Simulation summary

## hexagonal vanadium diboride, (11-20) facet, 6.0 Å film
DFT (PBEsol) results
density of states N(E) averaged over approximately E<sub>F</sub> ± 0.2 eV: 0.343 states/eV per atom

## bcc iron (Im-3m), (110) facet, 9.8 Å film
DFT (PBEsol) results
density of states N(E) averaged over approximately E<sub>F</sub> ± 0.2 eV: 1.144 states/eV per atom
spin polarization around the Fermi energy: 21.56 %
largest local magnetic moment (spin contribution): 2.408 μB

## CaPd2As2 (I4/mmm), (100) surface, 6.4 Å film
r2SCAN meta-GGA results
remark: doubtful
density of states N(E) averaged over approximately E<sub>F</sub> ± 0.2 eV: 0.385 states/eV per atom

## MnNbAs<sub>2</sub>, (10-10)-oriented film, about 9 Å thick
DFT (PBEsol) results
density of states N(E) averaged over approximately E<sub>F</sub> ± 0.2 eV: 0.761 states/eV per atom
spin polarization around the Fermi energy: -33.59 %
largest local magnetic moment (spin contribution): 3.270 μB

## Fe2S3 (R-3c), (0001) surface, 9.1 Å film
r²SCAN+rVV10 results
remark: doubtful
density of states N(E) averaged over approximately E<sub>F</sub> ± 0.2 eV: 1.023 states/eV per atom

## MnNiSe2 (R3m)
rev-vdW-DF2 results
density of states N(E) averaged over approximately E<sub>F</sub> ± 0.2 eV: 0.522 states/eV per atom
average electron speed at the Fermi level: 3.428 10⁵ m/s
spin polarization around the Fermi energy: 46.25 %
largest local magnetic moment (spin contribution): 3.179 μB

## TaWGe<sub>2</sub>Si<sub>2</sub>, (100)-oriented film, about 8 Å thick (on the ordered crystal's own axes), with Pt for the outermost Ge
rev-vdW-DF2 results
density of states N(E) averaged over approximately E<sub>F</sub> ± 0.2 eV: 0.670 states/eV per atom

## orthorhombic W<sub>2</sub>CoB<sub>2</sub> (Immm), (100) facet, 6.3 Å film
DFT (PBEsol) results
density of states N(E) averaged over approximately E<sub>F</sub> ± 0.2 eV: 0.553 states/eV per atom

## rutile vanadium dioxide (P4<sub>2</sub>/mnm), (100) facet, 4.5 Å film
DFT (PBEsol) results
density of states N(E) averaged over approximately E<sub>F</sub> ± 0.2 eV: 0.394 states/eV per atom
spin polarization around the Fermi energy: 97.21 %
largest local magnetic moment (spin contribution): 1.020 μB

## MnP-type PdSi (Pnma)
rev-vdW-DF2 results
density of states N(E) averaged over approximately E<sub>F</sub> ± 0.2 eV: 0.277 states/eV per atom

## orthorhombic SrCuFeO3 (Amm2, orthorhombic)
DFT (PBEsol) results
density of states N(E) averaged over approximately E<sub>F</sub> ± 0.2 eV: 0.332 states/eV per atom
spin polarization around the Fermi energy: -48.55 %
largest local magnetic moment (spin contribution): 2.775 μB

## tetragonal SrCo<sub>2</sub>P<sub>2</sub> (I4/mmm)
DFT (PBEsol) results
density of states N(E) averaged over approximately E<sub>F</sub> ± 0.2 eV: 0.712 states/eV per atom
spin polarization around the Fermi energy: 28.80 %
largest local magnetic moment (spin contribution): 0.335 μB